Computed values

scalar-relativistic MP2 run on pair of neutral K and La atoms in vacuum, different orbitals for different spins, lowest state found (remark: unlike r2SCAN's) finished: net number of unpaired spins at a separation of 1.4 Å = 2, net number of unpaired spins at a separation of 1.5 Å = 2
scalar-relativistic PBE0 run on pair of neutral P and Tl atoms in vacuum, different orbitals for different spins, lowest state found (remark: unlike r2SCAN's) finished: net number of unpaired spins at a separation of 0.4 Å = 0.00, net number of unpaired spins at a separation of 0.45 Å = 0.00, net number of unpaired spins at a separation of 0.5 Å = 0.00
scalar-relativistic r2SCAN run on pair of neutral Ge and W atoms in vacuum, different orbitals for different spins, lowest state found finished: net number of unpaired spins at a separation of 0.35 Å = 0.00, net number of unpaired spins at a separation of 0.4 Å = 0.00, net number of unpaired spins at a separation of 0.45 Å = 0.00, net number of unpaired spins at a separation of 0.5 Å = 0.00, net number of unpaired spins at a separation of 0.6 Å = 0.00, net number of unpaired spins at a separation of 0.7 Å = 0.00
scalar-relativistic r2SCAN run on pair of neutral He and Re atoms in vacuum, different orbitals for different spins, lowest state found finished: net number of unpaired spins at a separation of 1.4 Å = 3, net number of unpaired spins at a separation of 1.5 Å = 5, net number of unpaired spins at a separation of 1.6 Å = 5, net number of unpaired spins at a separation of 1.8 Å = 5, net number of unpaired spins at a separation of 2 Å = 5, net number of unpaired spins at a separation of 2.2 Å = 5
scalar-relativistic PBE0 run on an isolated pair of neutral Y and Ba atoms, lowest electronic state found, spin-unrestricted (remark: unlike r2SCAN's) finished: net number of unpaired spins at a separation of 0.7 Å = 1, net number of unpaired spins at a separation of 1.5 Å = 3, net number of unpaired spins at a separation of 2.2 Å = 1
scalar-relativistic r2SCAN run on pair of neutral Mn and Ga atoms in vacuum, different orbitals for different spins, lowest state found finished: net number of unpaired spins at a separation of 0.25 Å = 0.00, net number of unpaired spins at a separation of 0.3 Å = 0.00, net number of unpaired spins at a separation of 0.35 Å = 0.00, net number of unpaired spins at a separation of 0.4 Å = 0.00, net number of unpaired spins at a separation of 0.45 Å = 0.00, net number of unpaired spins at a separation of 0.5 Å = 0.00
scalar-relativistic CCSD(T) run on pair of neutral Ne and Kr atoms in vacuum, different orbitals for different spins, lowest state found (remark: unlike r2SCAN's) finished: net number of unpaired spins at a separation of 0.3 Å = 0.00
scalar-relativistic r2SCAN run on pair of neutral Sc and Sb atoms in vacuum, different orbitals for different spins, lowest state found finished: net number of unpaired spins at a separation of 0.6 Å = 2, net number of unpaired spins at a separation of 0.7 Å = 2, net number of unpaired spins at a separation of 0.8 Å = 2, net number of unpaired spins at a separation of 0.9 Å = 2, net number of unpaired spins at a separation of 1 Å = 2, net number of unpaired spins at a separation of 1.1 Å = 2
scalar-relativistic PBE0 run on pair of neutral Zn and Os atoms in vacuum, different orbitals for different spins, lowest state found (remark: unlike r2SCAN's) finished: net number of unpaired spins at a separation of 1.4 Å = 0.00
scalar-relativistic r2SCAN run on pair of neutral Ar and Zn atoms in vacuum, different orbitals for different spins, lowest state found finished: net number of unpaired spins at a separation of 1.1 Å = 0.00, net number of unpaired spins at a separation of 1.2 Å = 0.00, net number of unpaired spins at a separation of 1.3 Å = 0.00, net number of unpaired spins at a separation of 1.4 Å = 0.00, net number of unpaired spins at a separation of 1.5 Å = 0.00, net number of unpaired spins at a separation of 1.6 Å = 0.00
scalar-relativistic PBE0 run on pair of neutral Ar and Ta atoms in vacuum, different orbitals for different spins, lowest state found (remark: unlike r2SCAN's) finished: net number of unpaired spins at a separation of 2.2 Å = 3
scalar-relativistic MP2 run on pair of neutral Cu and Os atoms in vacuum, different orbitals for different spins, lowest state found (remark: less sure, as one determinant describes the pair poorly; unlike r2SCAN's) finished: net number of unpaired spins at a separation of 1.6 Å = 5
scalar-relativistic r2SCAN run on pair of neutral F and Sc atoms in vacuum, different orbitals for different spins, lowest state found finished: net number of unpaired spins at a separation of 0.4 Å = 2, net number of unpaired spins at a separation of 0.45 Å = 2, net number of unpaired spins at a separation of 0.6 Å = 2, net number of unpaired spins at a separation of 0.7 Å = 2, net number of unpaired spins at a separation of 0.8 Å = 2, net number of unpaired spins at a separation of 0.9 Å = 2
scalar-relativistic r2SCAN run on pair of neutral Rb and Ru atoms in vacuum, different orbitals for different spins, lowest state found (remark: spin-contaminated, so the true ground state's may differ) finished: net number of unpaired spins at a separation of 0.35 Å = 1
scalar-relativistic CCSD(T) run on Li–Li pair (neutral atoms, isolated), different orbitals for different spins, lowest state found (remark: less sure, as one determinant describes the pair poorly; unlike r2SCAN's) finished: net number of unpaired spins at a separation of 1.3 Å = 0.00
scalar-relativistic LDA run on pair of neutral Na and Co atoms in vacuum, different orbitals for different spins, lowest state found (remark: unlike r2SCAN's) finished: net number of unpaired spins at a separation of 1.3 Å = 0.00
scalar-relativistic r2SCAN run on an isolated pair of neutral O and Nb atoms, lowest electronic state found, spin-unrestricted finished: net number of unpaired spins at a separation of 1 Å = 3, net number of unpaired spins at a separation of 1.1 Å = 3, net number of unpaired spins at a separation of 1.2 Å = 3, net number of unpaired spins at a separation of 1.3 Å = 3, net number of unpaired spins at a separation of 1.4 Å = 3
scalar-relativistic r2SCAN run on pair of neutral Cr and Co atoms in vacuum, different orbitals for different spins, lowest state found finished: net number of unpaired spins at a separation of 0.35 Å = 1, net number of unpaired spins at a separation of 0.4 Å = 1, net number of unpaired spins at a separation of 0.45 Å = 1, net number of unpaired spins at a separation of 0.5 Å = 1, net number of unpaired spins at a separation of 0.6 Å = 3, net number of unpaired spins at a separation of 0.7 Å = 3
scalar-relativistic ωB97M-V run on pair of neutral Al and Rh atoms in vacuum, different orbitals for different spins, lowest state found (remark: unlike r2SCAN's) finished: net number of unpaired spins at a separation of 0.4 Å = 0.00, net number of unpaired spins at a separation of 0.45 Å = 0.00, net number of unpaired spins at a separation of 1 Å = 0.00
scalar-relativistic r2SCAN run on an isolated pair of neutral Li and Be atoms, lowest electronic state found, spin-unrestricted finished: net number of unpaired spins at a separation of 0.6 Å = 3, net number of unpaired spins at a separation of 0.7 Å = 3, net number of unpaired spins at a separation of 0.8 Å = 3, net number of unpaired spins at a separation of 0.9 Å = 3, net number of unpaired spins at a separation of 1 Å = 3, net number of unpaired spins at a separation of 1.1 Å = 3
scalar-relativistic PBE0 run on pair of neutral Ni and Re atoms in vacuum, different orbitals for different spins, lowest state found (remark: unlike r2SCAN's) finished: net number of unpaired spins at a separation of 1.4 Å = 3
scalar-relativistic MP2 run on pair of neutral Be and Ba atoms in vacuum, different orbitals for different spins, lowest state found (remark: unlike r2SCAN's) finished: net number of unpaired spins at a separation of 0.15 Å = 0.00, net number of unpaired spins at a separation of 0.3 Å = 0.00
scalar-relativistic r2SCAN run on an isolated pair of neutral Zn and I atoms, lowest electronic state found, spin-unrestricted finished: net number of unpaired spins at a separation of 2.2 Å = 1, net number of unpaired spins at a separation of 2.4 Å = 1
scalar-relativistic CCSD(T) run on pair of neutral Ti and I atoms in vacuum, different orbitals for different spins, lowest state found (remark: less sure, as one determinant describes the pair poorly; unlike r2SCAN's) finished: net number of unpaired spins at a separation of 2 Å = 1
scalar-relativistic Hartree-Fock run on Zn–Zn pair (neutral atoms, isolated), different orbitals for different spins, lowest state found (remark: unlike r2SCAN's) finished: net number of unpaired spins at a separation of 0.5 Å = 0.00, net number of unpaired spins at a separation of 0.7 Å = 2, net number of unpaired spins at a separation of 0.9 Å = 4, net number of unpaired spins at a separation of 1.5 Å = 2, net number of unpaired spins at a separation of 1.6 Å = 2
scalar-relativistic ωB97M-V run on pair of neutral I and Ta atoms in vacuum, different orbitals for different spins, lowest state found (remark: unlike r2SCAN's) finished: net number of unpaired spins at a separation of 2.4 Å = 2
scalar-relativistic r2SCAN run on an isolated pair of neutral Si and Ga atoms, lowest electronic state found, spin-unrestricted finished: net number of unpaired spins at a separation of 0.5 Å = 1, net number of unpaired spins at a separation of 0.6 Å = 1, net number of unpaired spins at a separation of 0.7 Å = 1, net number of unpaired spins at a separation of 0.8 Å = 1, net number of unpaired spins at a separation of 0.9 Å = 1, net number of unpaired spins at a separation of 1 Å = 1
scalar-relativistic MP2 run on pair of neutral Mg and Si atoms in vacuum, different orbitals for different spins, lowest state found (remark: unlike r2SCAN's) finished: net number of unpaired spins at a separation of 0.15 Å = 0.00
scalar-relativistic CCSD(T) run on pair of neutral Br and Y atoms in vacuum, different orbitals for different spins, lowest state found (remark: unlike r2SCAN's) finished: net number of unpaired spins at a separation of 1 Å = 0.00, net number of unpaired spins at a separation of 1.3 Å = 2, net number of unpaired spins at a separation of 1.4 Å = 0.00
scalar-relativistic CCSD(T) run on pair of neutral I and Tl atoms in vacuum, different orbitals for different spins, lowest state found (remark: unlike r2SCAN's) finished: net number of unpaired spins at a separation of 0.7 Å = 0.00, net number of unpaired spins at a separation of 0.9 Å = 2
scalar-relativistic r2SCAN run on pair of neutral Al and Re atoms in vacuum, different orbitals for different spins, lowest state found finished: net number of unpaired spins at a separation of 0.25 Å = 0.00, net number of unpaired spins at a separation of 0.3 Å = 0.00, net number of unpaired spins at a separation of 0.35 Å = 0.00, net number of unpaired spins at a separation of 0.4 Å = 0.00, net number of unpaired spins at a separation of 0.45 Å = 0.00, net number of unpaired spins at a separation of 0.5 Å = 0.00
scalar-relativistic MP2 run on pair of neutral Mo and Hf atoms in vacuum, different orbitals for different spins, lowest state found (remark: unlike r2SCAN's) finished: net number of unpaired spins at a separation of 1.6 Å = 0.00, net number of unpaired spins at a separation of 2 Å = 0.00